First-principles data

Within r2SCAN, Ag2Cr2SnS6 (space group C2/m) is found to have an atomic volume of 22 A^3/atom.
Within r2SCAN, Zr3ZnIn2 (space group P4/mmm) is found to have an atomic volume of 21 A^3/atom.
Within r2SCAN, ScTiRu2 (space group P4/mmm) is found to have an atomic volume of 15 A^3/atom.
Within r2SCAN+rVV10, C13H17ClN2O (space group P-1) is found to have an atomic volume of 9 A^3/atom.
Within r2SCAN, Y3NiIr (space group C2/m) is found to have an atomic volume of 23 A^3/atom.
RbCuZrS3 (space group Cmcm) was studied in r2SCAN, where its atomic volume equals 23 A^3/atom.
Hf6CN5 (space group C2/m) was studied in r2SCAN, where its atomic volume equals 12 A^3/atom.
Within r2SCAN, ThGe2 (space group Cmcm) is found to have an atomic volume of 24 A^3/atom.